Computed values

Compound; Space group; Case; Method; Remark; Result; expt.
monoclinic GaTi3C (110); No. 12; 5.9 Å thin film; r2SCAN; -; "⟨d_NN⟩ 2.111 angstrom; vertical distance between the film's topmost and bottommost nuclei 5.060 angstrom; min. internuclear distance 1.963 angstrom"; -
ZrTiSn2Se8; P3m1; Bi substituting for Sn (site 2 of 2), 1 in 6; r2SCAN+rVV10; -; substitution energy E_sub 1.08 eV; -
ErSeI; Pmmn; -; rVV10; not the ground state; "spin polarization near E_F -82.28 %; maximum atom-resolved spin moment 2.765 μ_B"; -
orthorhombic Al4CuPdY2 (010); No. 38; 10.6 Å thin film; HSE06; -; density of states within about 0.2 eV of the Fermi energy 0.334 states/eV per atom; -
monoclinic RhIr4; No. 12; Pd_Rh center, 1/6 substitution; MACE-MPA-0 (machine-learned potential); -; substitution energy E_sub 0.51 eV; -
hexagonal ZnS; -; Na_Zn center, 1/18 substitution; PBEsol; doubtful; "total magnetic moment per cell 0.201 μ_B; maximum atom-resolved spin moment 0.021 μ_B"; -
Cd3ZnS3Se; Cm; Ga substituting for Zn, 1 in 4; HSE06; -; substitution energy E_sub 1.40 eV; -
tetragonal Al2AuPtCa; No. 129; Al_i× center, 30 atoms per supercell; r2SCAN+SOC; -; density of states within about 0.4 eV of the Fermi energy 0.412 states/eV per atom; -
Sc2ZrAl5; I4/mmm; (100) surface, 10.2 Å film; PBEsol; -; density of states within about 0.2 eV of the Fermi energy 0.589 states/eV per atom; -
monoclinic PtSnTiS6; No. 8; -; r2SCAN+rVV10; -; average interlayer distance d 5.791 angstrom; -
tetragonal Pt; No. 139; Lu_Pt center, 1/36 substitution; r2SCAN; -; "cell parameter a 2.790 angstrom; c lattice constant 3.970 angstrom; ⟨d_NN⟩ (dopant site, 12-fold coordination) 2.807 angstrom; volume change per atom 1.002 %"; -
Cu3Zn; P63/mmc; (10-10) surface, 8.8 Å film; BEEF-vdW; -; work function 4.77 eV; -
tetragonal Ru4Mn2SbAs; No. 123; -; SCAN; -; calculated energy band gap 0.00 eV; -
Ti2Sn; -; (10-10) film, about 8 Å thick; PBEsol+SOC; -; work function 4.23 eV; -
ScNbSi; P4/nmm; -; PBEsol+DMFT; -; "largest persistent d-electron local moment in the paramagnet 0.103 μ_B; maximum instantaneous local moment of a d shell 1.722 μ_B; mass enhancement factor 1.035"; -
trigonal MnCa2O3; No. 164; Bi_Mn center, 1/4 substitution; optPBE-vdW; doubtful; total magnetic moment per cell 14 μ_B; -
orthorhombic NbAgCs2S4; No. 70; -; PBEsol; -; calculated energy band gap 2.21 eV; -
FeGeO3 clinopyroxene (001); No. 15; 7.5 Å thin film; r2SCAN+rVV10; doubtful: the run may have ended in a false, metastable or unconverged electronic or spin state; work function 4.65 eV; -
Pb4Sn2SeTe5; P3m1; In substituting for Sn (next to 3 Se and 3 Te), 1 in 6; HSE06; doubtful; total magnetic moment per cell 1 μ_B; -
monoclinic Ca4Mg2As2BiSb; No. 8; -; PET-OMAD-S+D3(BJ) (machine-learned potential); -; V/N 26.0 Å^3/atom; -
Nb8Co12GaSiGe2; P3m1; -; r2SCAN; -; "density of states within about 0.4 eV of the Fermi energy 1.098 states/eV per atom; ΔH_mix relative to Nb4Co6SiGe (P-6m2) and Nb4Co6GaGe (P-6m2) -0.238 meV atom⁻¹"; -
orthorhombic Sn2Zn2La3; No. 71; Sn_i× center, 35-atom simulation cell, with respect to the elemental phases; HSE06; doubtful: it includes the strain energy of another functional's geometry; formation energy E_f 0.03 eV; -
stannite SnFeCu2S4; -; -; HISS; not the ground state; "calculated maximum gap around the Fermi energy 1.666 eV; calculated energy gap between occupied and unoccupied states 1.666 eV; maximum atom-resolved spin moment 3.527 μ_B"; band gap = 1.52 eV (powder, flower-like particles, microwave synthesis)
monoclinic SnGaMg2Sr2; No. 11; -; r2SCAN; -; mean Ga–neighbor distance (4 nearest neighbors) 2.881 angstrom; -
trigonal FeMgRb2H6; No. 164; -; HSE06; -; "elastic stiffness c44 6.99 GPa; ν_H 0.242; isotropic aggregate V_P 3.834 km/s; transverse elastic wave velocity in the polycrystal 2.238 km/s; Debye characteristic temperature from elastic data 299.7 K"; -
rhombohedral Al4AgCo2Ir (11-20); No. 166; 4.2 Å thin film; SevenNet-l3i5 (machine-learned potential); -; specific surface energy 1.48 J m⁻²; -
YAg3Pd8Bi4; I4/mmm; -; r2SCAN; -; formation energy from the elements -0.26 eV/atom; -
enargite-type Cu3PS4; -; Mn_Cu center (site 1 of 2), 1/12 substitution; r2SCAN; -; "total magnetic moment per cell 4 μ_B; maximum atom-resolved spin moment 3.885 μ_B"; -
rhombohedral GaZn2CuY4; No. 166; Mg_Zn center, 1/8 substitution; HSE12; -; density of states within about 0.4 eV of the Fermi energy 0.563 states/eV per atom; -
La3S4; I-43d; -; r2SCAN; doubtful: the average over energy may be far from the value at the Fermi level itself, and can even change the other way; density of states within about 0.4 eV of the Fermi energy 0.682 states/eV per atom; -
fluorite NpO2 (311); -; 8.0 Å thin film; HLE16; doubtful; work function 5.19 eV; -
cubic Zn2AgZr (110); No. 225; 11.3 Å thin film; HSE06; doubtful: it includes the strain energy of another functional's geometry; specific surface energy 1.39 J m⁻²; -